DFT results

## monoclinic IGZO (P2/m), fluorine–fluorine complex (F_i–F_i), Ga and Zn ordered in rows, charge 0, on the O site with 2 Ga at 1.89 to 1.90 Å and 2 Zn at 1.99 to 2.34 Å, atom: O with 1 O at 1.47 Å, 1 Ga at 1.94 Å and 1 Zn at 1.95 Å, part of the defect
r²SCAN ΔSCF results
remark: such values missed their lab check
O 1s XPS chemical shift vs. the mean of all oxygen sites in the defect-free crystal: 1.99 eV
initial-state term of ΔE_B(O 1s) (reference: mean over O sites in the perfect lattice): 1.61 eV
final-state term of the O 1s CLS (referenced to the mean of all O sites in the defect-free bulk): 0.38 eV